First-principles data

[rev-vdW-DF2] clean RuAl(110) surface, ordered monolayer of the carboxylic acid C7HF5O2 (R-COOH → RCOO* + ½ H2, R = pentafluorophenyl), surface density 2.66 molecules per nm², 1 in each cell (remark: r2SCAN+rVV10's magnetism here may be an artefact): mean number of bonds to the surface = 2 per molecule, mean bond length from the molecule's O to the surface's Ru = 2.10 Å
[rev-vdW-DF2] clean rhodium (111) surface, ordered monolayer of the phosphonic acid C6H7O3P (R-PO(OH)2 → RPO3* + H2, R = phenyl), surface density 4.6 molecules per nm², 2 in each cell: mean number of bonds to the surface = 3 per molecule, mean bond length from the molecule's O to the surface's Rh = 2.03 Å
[rev-vdW-DF2] bare Au(111), ordered monolayer of C6H6O (R-OH → RO* + ½ H2, R = phenyl), 3.92 molecules per nm², 2 per cell (remark: without the herringbone reconstruction): mean number of bonds to the surface = 1.5 per molecule, mean bond length from the molecule's O to the surface's Au = 2.24 Å, bond length from the molecule's C to the surface's Au = 2.44 Å
[rev-vdW-DF2] clean copper (110) surface, ordered monolayer of the phosphonic acid C6H7O3P (R-PO(OH)2 → RPO3H* + ½ H2, R = phenyl), surface density 3.19 molecules per nm², 2 in each cell: mean number of bonds to the surface = 3 per molecule, mean bond length from the molecule's O to the surface's Cu = 2.07 Å